Calculated properties

We ran DFT-r2SCAN on calcium yttrium copper sulfide (CaYCuS$_{3}$) in Cmcm, #63 (remark: has imaginary modes) and found that its wavenumber of the most imaginary phonon mode is -31 1/cm, its frequency of the highest phonon mode is 334 1/cm and its highest zone-center longitudinal optical phonon frequency is 334 1/cm. When Cr$_{5}$(PO$_{4}$)$_{4}$ in P-1, #2 is calculated with r2SCAN+U and HSE06, the frequency of the most intense IR-active phonon is 927 1/cm, the absolute infrared intensity of the most intense band is 2733 km/mol, the combined IR intensity of all vibrational modes is 19627 km/mol and the wavenumber of the highest-lying longitudinal polar phonon is 1251 1/cm. We ran DFT-r2SCAN on silver tantalum oxide (Ag$_{2}$Ta$_{4}$O$_{11}$) in R-3c, #167 and found that its high-frequency dielectric constant ε$_{∞}$ is 5.52, its lattice contribution to the static dielectric constant is 69.6, its refractive index is 2.35, its optical birefringence is 0.094, its below-gap reflectance is 0.162 and its electronic polarisability is 29.5 Å³ per formula unit. When TlCoF3 in Pm-3m is calculated with r2SCAN+U, the single-axis rms displacement u$_{rms}$ (Tl, 0 K) is 0.040 Å, the single-axis rms displacement u$_{rms}$ (Co, 0 K) is 0.041 Å and the single-axis rms displacement u$_{rms}$ (F, 0 K) is 0.068 Å. When magnesium zirconium tungsten oxide (MgZrWO$_{6}$) in P4$_{2}$nm, #102 is calculated with DFT-r2SCAN, the rms vibrational amplitude of magnesium in the c direction at 298 K is 0.066 Å, the u$_{rms}$,⊥c(Mg, 298 K) is 0.080 Å, the rms vibrational amplitude of zirconium in the c direction at 298 K is 0.066 Å, the u$_{rms}$,⊥c(Zr, 298 K) is 0.090 Å, the rms vibrational amplitude of tungsten in the c direction at 298 K is 0.057 Å and the u$_{rms}$,⊥c(W, 298 K) is 0.070 Å. When p-type conduction in In(TeO$_{3}$)F in P2$_{1}$/c, #14 is calculated with HSE06 + spin-orbit coupling, the peak relaxation-time-normalized power factor at 300 K is 6.5 ×10¹⁰ W/(m K² s), the peak relaxation-time-normalized power factor at 600 K is 12 ×10¹⁰ W/(m K² s) and the peak relaxation-time-normalized power factor at 900 K is 15 ×10¹⁰ W/(m K² s). We ran r2SCAN+rVV10 and HSE06 on rubidium iron sulfide (Rb$_{4}$Fe$_{2}$S$_{5}$) in P-1, #2 and found that its frequency of the most intense IR-active phonon is 343 1/cm, its absolute infrared intensity of the most intense band is 345 km/mol, its combined IR intensity of all vibrational modes is 2016 km/mol and its wavenumber of the highest-lying longitudinal polar phonon is 397 1/cm. When CoC2N4H2 in Pnnm is calculated with r2SCAN and HSE06, the static k value is 6. We ran r2SCAN+rVV10 on calcium bismuth oxide (CaBi$_{2}$O$_{4}$) in C2/m, #12 (T/K = 300) and found that its a-axis lattice thermal conductivity of a single 100 nm grain is 1.8 W/m-K, its lattice thermal conductivity along the b axis within a single 100 nm grain is 5.3 W/m-K and its phonon thermal conductivity in the c direction inside one 100 nm grain is 2.4 W/m-K. When Ge in P43212 is calculated with HSE06 + spin-orbit coupling, the S$_{undoped}$(600 K) is -315 μV K⁻¹ and the S$_{undoped}$(900 K) is -230 μV K⁻¹. When platinum fluoride (PtF$_{4}$) in Fdd2, #43 is calculated with DFT-r2SCAN, the averaged Pt self-IFC is 767 N/m and the averaged F self-IFC is 181 N/m. When the calcium 2p3/2 core state in aeschynite-type CaTa$_{2}$O$_{6}$ is calculated with DFT-HSE06, the E$_{B}$ measured from E$_{VBM}$ is 342.58 eV. We ran r2SCAN+U on GaCrF6 in R-3 (at 600 K) and found that its 50% quantile of the κ$_{L}$-weighted phonon frequency distribution is 83 1/cm and its 90% quantile of the κ$_{L}$-weighted phonon frequency distribution is 231 1/cm. When strontium nickel scandium oxide (Sr$_{3}$NiScO$_{6}$) in C2/c, #15 is calculated with r2SCAN+U, the √⟨u_a²⟩ of Sr at 298 K is 0.074 Å, the b-axis RMS displacement of Sr at 298 K is 0.073 Å, the rms vibrational amplitude of strontium in the c direction at 298 K is 0.072 Å, the √⟨u_a²⟩ of Ni at 298 K is 0.056 Å, the b-axis RMS displacement of Ni at 298 K is 0.061 Å and the rms vibrational amplitude of nickel in the c direction at 298 K is 0.062 Å. When KLuP$_{2}$O$_{7}$ in P2$_{1}$/c, #14 is calculated with DFT-r2SCAN, the √⟨u_a²⟩ of P at 298 K is 0.094 Å, the b-axis RMS displacement of P at 298 K is 0.087 Å, the rms vibrational amplitude of phosphorus in the c direction at 298 K is 0.092 Å, the √⟨u_a²⟩ of O at 298 K is 0.124 Å, the b-axis RMS displacement of O at 298 K is 0.124 Å and the rms vibrational amplitude of oxygen in the c direction at 298 K is 0.132 Å. When calcium yttrium bismuth oxide (Ca$_{2}$YBiO$_{6}$) in R3, #146 is calculated with DFT-r2SCAN, the spontaneous polarisation is 48.7 μC/cm2, the upper bound on the polarization switching barrier is 30.7 meV per atom, the upper limit on the depth of the polar energy well is 18.3 meV per atom, the upper limit on the intrinsic ferroelectric switching field E$_{sw}$ is 24.7 MV/cm and the total-energy difference E(nonpolar reference) − E(polar) is 18.3 meV per atom. When magnesium iridium arsenide (Mg$_{4}$Ir$_{7}$As$_{6}$) in Im-3m, #229 is calculated with DFT-r2SCAN, the single-axis rms displacement u$_{rms}$ (Mg, 298 K) is 0.101 Å, the single-axis rms displacement u$_{rms}$ (Ir, 298 K) is 0.075 Å and the single-axis rms displacement u$_{rms}$ (As, 298 K) is 0.065 Å. When LiHSO$_{4}$ in P2$_{1}$/c, #14 is calculated with r2SCAN and r2SCAN+rVV10, the high-frequency dielectric constant ε$_{∞}$ is 2.25, the lattice contribution to the static dielectric constant is 2.48, the refractive index is 1.50, the optical birefringence is 0.050, the below-gap reflectance is 0.040 and the electronic polarisability is 5.33 Å³ per formula unit. We ran r2SCAN + spin-orbit coupling on rhombohedral Bi$_{2}$Te$_{3}$ in R-3m, #166 (remark: The undoped crystal's own electrons and holes change the coefficient by 10 μV/K or more up to 10¹⁹ per cm³ at 300 K, up to 10²⁰ at 600 K and up to 10²⁰ at 900 K, and the second set's often at heavier doping and lower temperature too. Those values hang on the gap, and on giving electrons and holes the same relaxation time. r2SCAN usually makes a gap too narrow. HSE06 gives these bands a gap of 0.10 eV) and found that its intrinsic thermopower at 300 K with a scattering rate proportional to the density of states is -51 μV K⁻¹, its intrinsic thermopower at 600 K with a scattering rate proportional to the density of states is -89 μV K⁻¹ and its intrinsic thermopower at 900 K with a scattering rate proportional to the density of states is -90 μV K⁻¹. When Na$_{4}$Ga$_{3}$Ge$_{3}$O$_{12}$Cl sodalite is calculated with DFT-r2SCAN (remark: signs depend on the cell's orientation), the electronic contribution to the electro-optic coefficient r41 is -0.75 pm/V. We ran DFT-r2SCAN on Zn2TaN3 in Cmc21 (at 600 K) and found that its heat-carrier mean free path (median) is 55 nm, its median group velocity of heat-carrying phonons is 2.6 km s⁻¹ and its median relaxation time of heat-carrying phonons is 18 ps. When CsCrP$_{2}$S$_{7}$ in C2, #5 is calculated with r2SCAN and HSE06, the static k value is 8. When holes in Ca3Ta4O12F2 in R-3m is calculated with HSE06 + spin-orbit coupling, the absolute Seebeck coefficient S(T = 600 K) at doping level N = 1e+18 cm⁻³ is 794 μV K⁻¹, the absolute Seebeck coefficient S(T = 600 K) at doping level N = 1e+19 cm⁻³ is 596 μV K⁻¹, the absolute Seebeck coefficient S(T = 600 K) at doping level N = 1e+20 cm⁻³ is 397 μV K⁻¹ and the absolute Seebeck coefficient S(T = 600 K) at doping level N = 1e+21 cm⁻³ is 200 μV K⁻¹. We ran DFT-r2SCAN on SrAlSi$_{5}$O$_{2}$N$_{7}$ in P1, #1 and found that its high-frequency dielectric constant ε$_{∞}$ is 3.61, its lattice contribution to the static dielectric constant is 8.43, its refractive index is 1.90, its optical birefringence is 0.042, its below-gap reflectance is 0.096 and its electronic polarisability is 21.7 Å³ per formula unit.